First-principles data

crystal; symmetry; case; functional; remark; result; measured
Mn2As; P4/nmm; -; r2SCAN; the magnetic order is undecided; "largest atomic moment 3.99 μB; magnetisation 0.00 T; size of the spin polarisation at Fermi level 0.0 %; lead of parallel spins over the best other order -121 meV per magnetic atom"; ordered moment 3.5 μB (tetragonal, for Mn, 290 K, Mn II site)
KCo2Te2; Cmmm; -; r2SCAN; -; magnetic moment 0.00 μB per atom; -
FePd; Pmmm; -; r2SCAN; -; "density 9.82 g/cm³; energy above competing phases 37 meV/atom; cohesive energy 4.47 eV/atom; states at Fermi level 0.74 per eV per atom"; -
ordered TlIn0.5Al0.5Se2; I-42m; -; r2SCAN+rVV10; -; formation energy -0.77 eV per atom; -
Ba2(BO3)(NO3); Pmm2; -; r2SCAN; -; "density 4.95 g/cm³; energy above competing phases 101 meV/atom; cohesive energy 5.31 eV/atom"; -
Bi2Sc2Hf3S12; P1; -; HSE06; -; calculated band gap 2.04 eV; -
BeTiN2; Pna21; -; PBE; -; "density 3.61 g/cm³; energy above competing phases 101 meV/atom; cohesive energy 6.09 eV/atom"; -
NiCoF6; P21/c; -; r2SCAN+U; -; formation energy -1.97 eV per atom; -
TmMnCo2Si2; Pmn21; -; r2SCAN; -; formation energy -0.56 eV per atom; -
SrYCo2O6; Cm; -; r2SCAN; -; calculated least direct gap 0.36 eV; -
zircon-type TiSiO4; -; NSP calculation; r2SCAN+rVV10; -; "density 4.03 g/cm³; cohesive energy 6.64 eV/atom"; -
HfTa4C5; P63/mmc; -; r2SCAN; -; volume 11.5 Å³ per atom; -
UTa4C5; P63/mmc; -; r2SCAN; -; "density 14.43 g/cm³; energy above competing phases -9 meV/atom; cohesive energy 8.20 eV/atom; states at Fermi level 0.45 per eV per atom"; -
K4PbO4; P-1; NSP calculation; PBE; -; "density 3.61 g/cm³; cohesive energy 3.37 eV/atom"; -
LuHf2TaO8; P1; -; r2SCAN; -; "density 9.82 g/cm³; energy above competing phases 29 meV/atom; cohesive energy 7.61 eV/atom"; -
AgFeS2; Pmc21; -; r2SCAN+rVV10; -; magnetic moment 0.00 μB per atom; -
Sr2PbTiO6; I4/m; -; r2SCANh; -; "calculated least direct gap 3.12 eV; density 6.67 g/cm³; energy above competing phases 38 meV/atom"; -
Ge3As2Te2; R-3m; -; r2SCAN+rVV10; -; volume 25.9 Å³ per atom; -
Li5MnCl7; P2/m; -; r2SCAN+U+rVV10; the magnetic order is undecided; "largest atomic moment 4.49 μB; magnetisation 0.24 T; lead of parallel spins over the best other order 0.0 meV per magnetic atom"; -
Rb2AgAsSe4; Fddd; -; PBE; -; volume 34.6 Å³ per atom; -
Li4Sc2Nb2C3; P-3m1; -; r2SCAN; -; "shear modulus 28.9 GPa; Young's modulus 71.8 GPa"; -
TlCr2SbO6; R-3; -; r2SCAN+rVV10; -; volume 15.5 Å³ per atom; -
KFeSi2O6; Fdd2; -; PBE; -; magnetic moment 0.00 μB per atom; -
Li3SF; Pm-3m; -; r2SCAN; -; "density 2.10 g/cm³; energy above competing phases 81 meV/atom; cohesive energy 3.81 eV/atom"; -
Ta2SiB2; P4/mbm; -; PBE; -; formation energy -0.37 eV per atom; -
WTc2Si; Fm-3m; -; rev-vdW-DF2; -; "density 12.03 g/cm³; energy above competing phases 39 meV/atom; states at Fermi level 0.35 per eV per atom"; -
PaPtSi; I41md; -; r2SCAN; the magnetic order is undecided; "largest atomic moment 0.24 μB; magnetisation 0.07 T; size of the spin polarisation at Fermi level 21 %; lead of parallel spins over the best other order 2 meV per magnetic atom"; -
Zr6RhPd2; I4/mcm; -; r2SCAN; -; magnetic moment 0.00 μB per atom; -
elpasolite-type Cs2KAgF6; -; -; r2SCAN+rVV10; -; formation energy -2.42 eV per atom; -
K10I9; C2/m; -; r2SCAN+rVV10; -; formation energy -1.58 eV per atom; -
HfTaSi3Cl; Cmcm; -; r2SCAN+rVV10; -; volume 16.8 Å³ per atom; -
Mn2V5O8; C2; -; r2SCAN+U; -; magnetic moment 0.00 μB per atom; -